Simulation summary

Formula  Case  Method  Remark  Result
W(110) surface covered by half a monolayer of oxygen on triply coordinated sites in a (2×1) pattern  reaction Hf(NMe2)4 → C8H23HfN4* + H* (by C-H scission, on the surface's metal atoms; Hf(NMe2)4 = tetrakis(dimethylamido)hafnium), lateral cell area 1.13 nm², under 10 Pa of gas  transition-state theory on optB88-vdW//r2SCAN+rVV10  r2SCAN+rVV10 missed its lab check on sticking probabilities; assumes that the H is carried off; the adsorbed molecule has a nearly broken bond; with estimated vibrations  log₁₀ of the net reaction rate per surface site (s⁻¹) at 150 °C, side reactions ignored 4.1; log₁₀ of the net reaction rate per surface site (s⁻¹) at 250 °C, side reactions ignored 4.1; log₁₀ of the net reaction rate per surface site (s⁻¹) at 350 °C, side reactions ignored 4.0; log₁₀ of the net reaction rate per surface site (s⁻¹) at 450 °C, side reactions ignored 4.0
α-quartz GeO2  Cl(i)  DFT-HSE06  this charge state isn't settled  nearest-neighbor Cl-O distance (charge state +3) 1.56 Å; nearest-neighbor Cl-O distance (charge state +1) 1.89 Å; nearest-neighbor Cl-Ge distance (charge state -1) 2.32 Å
non-crystalline In–Ga–Zn oxide with [In]:[Ga]:[Zn] = 4:2:3  O atom (neighbours In at 2.16 Å (which has 5 O), In at 2.17 Å (4 O), In at 2.25 Å (6 O), In at 2.33 Å (6 O); 2.86 Å from the defect) at an O vacancy (charge +1; the missing O was bonded to 3 In and 1 Zn; nearest metals Zn at 2.0 Å, In at 2.1 Å, In at 2.5 Å, In at 3.0 Å and Zn at 3.6 Å)  DFT-r2SCAN  not checked against measurements; a learned potential made the glass; it may ionize in a larger cell; this form is never the stable one in HSE06  A_iso(¹⁷O) -92.0 MHz; principal value of A(¹⁷O) with the smallest magnitude -81.0 MHz; principal ¹⁷O HFCC (middle in magnitude) -81.0 MHz; principal ¹⁷O hyperfine coupling constant of largest magnitude -114 MHz
scission of surface-bound CNH2 into surface-bound NH2 and a carbon adatom on the Si termination of Mo3Si(110)  -  harmonic transition-state theory on optB88-vdW//rev-vdW-DF2  the same calculation in rev-vdW-DF2 missed its lab check on barriers  log10(k1/s⁻¹), forward step, T = 200 °C 1.1; log10(k1/s⁻¹), forward step, T = 300 °C 3.3; log10(k1/s⁻¹), forward step, T = 400 °C 4.8; log10 of the reverse reaction rate per site in s⁻¹ at unit coverages and 300 °C 3.1